Formula & Space group & Case & Method & Remark & Result \\
\hline
nitrided SiO2 on (001) silicon & - & Si atom (bonded to 2 O at 1.62 to 1.64 Å and 2 Si at 2.33 Å; 0.7 Å into the Si from the interface) in a stack & HSE06 ΔSCF & atoms' shifts narrowly missed their lab check; one small model of the interface; the frozen core made Si's shifts 12% too large in test molecules & Si 2p XPS peak shift towards higher binding energy from the average position inside the elemental silicon 1.72 eV \\
diamond cubic Si & Fd-3m & Hf on Si's site, charge 0, atom: Si with 3 Si at 2.34 Å and 1 Hf at 2.59 Å, 2.6 Å from the defect & r2SCAN ΔSCF & such values missed their lab check; one k-point can split like atoms by about 0.3 eV; the frozen core may make Si's shifts 10 to 20% too large & Si 2p core-electron binding energy shift (ΔCEBE) relative to the pristine lattice -0.68 eV; initial-state component of the silicon 2p XPS chemical shift, referenced to the defect-free host -0.70 eV; final-state term of the Si 2p CLS (referenced to the defect-free bulk) 0.02 eV \\
SiO2 on the polar faces of 4H-SiC (model 4) & - & Si atom (bonded to 3 O at 1.61 to 1.67 Å and 1 C at 1.85 Å; 0.9 Å into the amorphous SiO2 from the interface at the C face (000-1) of 4H-SiC) in a stack & r2SCAN ΔSCF on HSE06 geometries & atoms' shifts narrowly missed their lab check; one small model of the interface; the frozen core made Si's shifts 12% too large in test molecules; includes this model's interface dipole & core-level shift (CLS) of Si 2p from its mean binding energy at interior sites of the 4H-SiC 1.85 eV \\